Within BLYP, a W dopant on a Mo site in A15 Mo₃Ge (1 in 24) (remark: doubtful: it includes the strain energy of another functional's geometry) is found to have a ΔE_sub of 0.40 eV. A neutral Ag antisite on the In site in Mg₉AgIn₂ [P4/mmm] (48-atom cell) was studied in DFT-PBEsol, where its density of electronic states g(E) within roughly 0.4 eV on either side of the Fermi level equals 0.415 states/eV per atom. Within LAK, a Fe dopant on an Al site (site 1 of 2) in In₂AlAs₃ [Pm] (1 in 4) (remark: doubtful: it includes the strain energy of another functional's geometry) is found to have a ΔE_sub of 1.78 eV. Within rev-vdW-DF2, ZrSnS₂Se₂ [C2/m] (remark: doubtful: it relaxed to a cell whose proportions differ from the given one's by over 8%) is found to have a density of electronic states g(E) within roughly 0.4 eV on either side of the Fermi level of 0.316 states/eV per atom.